Simulation summary

Formula & Symmetry & System & Theory & Remark & Result \\
\hline
PbHgSeTe & No. 99 & - & WC & doubtful & density of states within about 0.2 eV of the Fermi level 0.454 states/eV per atom \\
U$_2$Mn & No. 191 & - & vdW-DF-cx & - & density of states within about 0.2 eV of the Fermi level 1.680 states/eV per atom; mean Fermi velocity 2.025 10⁵ m/s; spin polarisation near the Fermi level 9.55 %; largest spin moment on one atom 1.396 μB \\
L12 TiRh$_3$ & - & - & HSE03 & - & density of states within about 0.2 eV of the Fermi level 0.638 states/eV per atom; mean Fermi velocity 5.427 10⁵ m/s \\
Ta2Co3Ir & R-3m & - & MS-B86bl & - & density of states within about 0.2 eV of the Fermi level 0.959 states/eV per atom; spin polarisation near the Fermi level 2.48 %; largest spin moment on one atom 1.178 μB \\
HfIrNi & No. 63 & - & DFT (r2SCAN) & - & density of states within about 0.2 eV of the Fermi level 0.670 states/eV per atom; shear modulus (Hill average) 71.00 GPa; Young's modulus (Hill average) 192.0 GPa; Poisson's ratio (Hill average) 0.352; longitudinal speed of sound in a polycrystal 4.516 km/s; transverse speed of sound in a polycrystal 2.158 km/s \\
Ag$_2$CuAl$_3$ & No. 156 & - & vdW-DF & - & density of states within about 0.2 eV of the Fermi level 0.299 states/eV per atom \\
Mg$_2$ScAs$_2$ & No. 164 & (10-10)-plane biaxial strain: -3% & r2SCAN+D3(BJ) & - & density of states within about 0.2 eV of the Fermi level 0.429 states/eV per atom; energy relative to the unstrained cell 15.14 meV/atom; mean in-plane stress, positive in tension -4.048 GPa \\
SnC & No. 11 & at 2.5 GPa & TM & - & density of states within about 0.2 eV of the Fermi level 0.306 states/eV per atom \\
SrNiSe$_3$ & No. 186 & - & MS2 & - & density of states within about 0.2 eV of the Fermi level 0.602 states/eV per atom \\
Sr$_2$FeTaO$_6$ & No. 123 & (001)-plane biaxial strain: +1% & LAK & - & density of states within about 0.2 eV of the Fermi level 0.092 states/eV per atom; spin polarisation near the Fermi level -59.72 %; largest spin moment on one atom 4.159 μB \\
Fe3Co4Sn2 & P-3m1 & - & DFT-PBEsol & - & density of states within about 0.2 eV of the Fermi level 0.830 states/eV per atom; spin polarisation near the Fermi level -52.06 %; largest spin moment on one atom 2.892 μB \\
MnAg5 & Cmmm & - & HISS & - & density of states within about 0.2 eV of the Fermi level 0.258 states/eV per atom; spin polarisation near the Fermi level -12.77 %; largest spin moment on one atom 4.745 μB \\
Ca$_2$Ti$_2$O$_5$ & No. 123 & - & hybrid DFT (HSE06) & - & density of states within about 0.2 eV of the Fermi level 0.112 states/eV per atom \\
Y$_4$SnTe$_4$ & No. 12 & (100)-plane biaxial strain: -1.5% & DFT (r2SCAN) & - & density of states within about 0.2 eV of the Fermi level 0.084 states/eV per atom; energy relative to the unstrained cell 3.696 meV/atom; mean in-plane stress, positive in tension -1.173 GPa \\
CoAgCuAl & No. 47 & - & PBEsol+SOC & - & density of states within about 0.2 eV of the Fermi level 0.530 states/eV per atom \\
CoNi6Sb & P4/mmm & -0.5% biaxial strain in the (110) plane & DFT-PBEsol & - & density of states within about 0.2 eV of the Fermi level 1.280 states/eV per atom; spin polarisation near the Fermi level -70.92 %; largest spin moment on one atom 1.820 μB; energy relative to the unstrained cell 0.665 meV/atom; mean in-plane stress, positive in tension -1.722 GPa \\